Simulation summary

CuTi8N4S8 [R-3m] was studied in DFT (r2SCAN), where its modulus of elasticity in shear equals 56 GPa and its Young modulus equals 142 GPa.